Simulation summary

With r2SCAN+D3(BJ), we obtain for VMo3S2Se6 (P3m1) (remark: without LO-TO splitting) a top optical phonon of 437 cm-1.
Calculations on trigonal ZnVF6 (P312, #149) (lattice fixed to that of ZnNbF6) with r²SCAN (remark: without LO-TO splitting) yield a top optical phonon of 609 cm-1.
With GFN1-xTB (tight binding), we obtain for SiSn (P63mc) (-1.5% biaxial strain in the (0001) plane, other dimensions held) (remark: without LO-TO splitting) a top optical phonon of 372 cm-1.
With rev-vdW-DF2, we obtain for hexagonal ordered Ge0.5Si0.5C (P-6m2, #187) (remark: without LO-TO splitting) a top optical phonon of 910 cm-1.
With HSE, we obtain for tetragonal Pt2RhCu3 (P4/mmm, #123) a net moment of 0.2 μB/atom.
Calculations on tetragonal AuCuGa4 (P4/mmm, #123) with LAK yield a volume of 18 Å³/atom.
With r²SCAN, we obtain for tetragonal ordered NiAl0.5Ga0.5 (P4/mmm, #123) a volume of 12 Å³/atom.
With HSE06+D3(BJ), we obtain for triclinic In2SnSi3O11 (P1, #1) a theoretical band gap of 4.1 eV.